First-principles data

According to r2SCAN, Ni_Si at the Σ3 (111)[1$\bar{1}$0] STGB in fluorite-structured NiSi$_{2}$ (most stable site, 1 antisite per 0.88 nm²) has a shortest Ni-Ni bond length at the antisite atom of 2.41 Å, a distance from the Ni antisite atom to the nearest Si atom of 2.45 Å, a Bader partial charge of the Ni antisite defect atom of -0.05 e and a Voronoi polyhedron volume, Ni antisite of 13.3 Å^3. At the r2SCAN+rVV10 level, Ni substituting for Al at the coincidence interface of NiAl(110) with two sheets of graphene (most stable site, one antisite atom per 1.04 nm², matched at 9:20 surface cells, rotated by 30°, graphene strained by 0.8% and -1.2%) (remark: an idealized interface, with no sites tried inside the graphene) shows a shortest Ni-Ni bond length at the antisite atom of 2.40 Å, a distance from the Ni antisite atom to the nearest Al atom of 2.77 Å, a Bader partial charge of the Ni antisite defect atom of -0.19 e, a Ni-antisite magnetic moment (Hirshfeld) of 0.00 Bohr magnetons and a Voronoi polyhedron volume, Ni antisite of 11.3 Å^3.